Within r2SCAN+rVV10, the reaction S-H* + AlMe3 → S-AlMe2* + CH4 (first ligand exchange) on Ge(100)-2×1 covered by SH and H (one each per dimer), same-side SH arrangement along the dimer row (1.28 nm² slab cell) is found to have a bond distance of the new Al-S bond in the product state of 2.27 Å.